Compound  Space group  Method  Result
ordered LiMg0.5Hg0.5F4  #65  r²SCAN shifted to the HSE06 gap  n (E ∥ a, λ = 589 nm) 5.77; index of refraction for b-polarized light (589 nm) 2.09; real part of the refractive index for E ∥ c at 589 nm 2.66
Rb2ReO2F4  #12  r²SCAN shifted to the HSE06 gap  refractive index at 589 nm at 34° to the c axis 1.57; index of refraction for b-polarized light (589 nm) 1.60; refractive index at 589 nm in a direction 35° from the a axis 2.02
Cs4H2IBr  P2/m  r²SCAN+rVV10 shifted to the HSE06 gap  index of refraction for b-polarized light (589 nm) 1.72; n (E ∥ a, λ = 589 nm) 1.72; refractive index n for 589 nm light polarised normal to (001) 1.74
ScAl7N8  Cm  r²SCAN shifted to the HSE06 gap  refractive index n for 589 nm light polarised normal to (001) 2.10; index of refraction for b-polarized light (589 nm) 2.10; n (E ∥ a, λ = 589 nm) 2.13
ordered NaGa0.5Al0.5Se2  #82  r²SCAN+rVV10 shifted to the HSE06 gap  ordinary index no at 589 nm (E ⊥ c) 2.35; real part of the refractive index for E ∥ c at 589 nm 2.28
ZnPdBr6  #12  r²SCAN+rVV10 shifted to the HSE06 gap  index of refraction for b-polarized light (589 nm) 2.84; refractive index at 589 nm at 9° to the c axis 2.99; refractive index n for 589 nm light polarised nearly normal to the b–c plane 3.54
Fr2OsO2F4  #12  r²SCAN shifted to the HSE06 gap  refractive index at 589 nm at 37° to the c axis 1.63; index of refraction for b-polarized light (589 nm) 1.65; refractive index at 589 nm in a direction 37° from the a axis 2.08
LiTlMnI4  #82  r²SCAN+U+rVV10 shifted to the HSE06 gap  ordinary index no at 589 nm (E ⊥ c) 2.18; real part of the refractive index for E ∥ c at 589 nm 2.06
RbK2Sn2Br7  Imm2  r²SCAN+rVV10 shifted to the HSE06 gap  n (E ∥ a, λ = 589 nm) 2.67; index of refraction for b-polarized light (589 nm) 2.16; real part of the refractive index for E ∥ c at 589 nm 2.02
KHC3O2  #14  r²SCAN shifted to the HSE06 gap  refractive index at 589 nm in a direction 19° from the a axis 1.64; index of refraction for b-polarized light (589 nm) 1.91; refractive index at 589 nm at 32° to the c axis 2.29
BiCrNbO6  #35  r²SCAN+U shifted to the HSE06 gap  n (E ∥ a, λ = 589 nm) 2.62; index of refraction for b-polarized light (589 nm) 2.42; real part of the refractive index for E ∥ c at 589 nm 2.59
CsAu2PS4  #23  r²SCAN+rVV10 shifted to the HSE06 gap  n (E ∥ a, λ = 589 nm) 2.53; index of refraction for b-polarized light (589 nm) 2.36; real part of the refractive index for E ∥ c at 589 nm 2.35
Ba2CuAsO  #11  r²SCAN+rVV10 shifted to the HSE06 gap  refractive index at 589 nm at 32° to the c axis 3.23; refractive index at 589 nm in a direction 14° from the a axis 3.25; index of refraction for b-polarized light (589 nm) 3.83
Zn2InAsO6  #15  r²SCAN shifted to the HSE06 gap  refractive index n for 589 nm light polarised nearly normal to the b–c plane 1.96; index of refraction for b-polarized light (589 nm) 2.00; refractive index at 589 nm at 3° to the c axis 2.00
RaV(PO4)2  #12  r²SCAN+U shifted to the HSE06 gap  refractive index at 589 nm at 16° to the c axis 1.80; index of refraction for b-polarized light (589 nm) 1.82; refractive index at 589 nm in a direction 21° from the a axis 1.95
Rb2Co(H2P2O7)2·2H2O  #2  r²SCAN+U shifted to the HSE06 gap  refractive index at 589 nm in a direction 41° from the a axis 1.52; refractive index n at 49° from [010] (λ = 589 nm) 1.53; refractive index at 589 nm at 25° to the c axis 1.57